Computed values

Compound	Space group	Method	Compression modulus [GPa]
CeRu3B2	P6/mmm, no. 191	r2SCAN	240